DFT results

| formula | symmetry | system | method | ΔEf [eV] |
|---|---|---|---|---|
| LuAlSi | #63 | neutral V_Si defect, 36-atom cell, from the pure elements | GGA-PBEsol | 1.7 |
| InGa3Al4As8 | #5 | neutral V_Ga defect (site 2 of 2), 32-atom cell, from the pure elements | r²SCAN | 3.7 |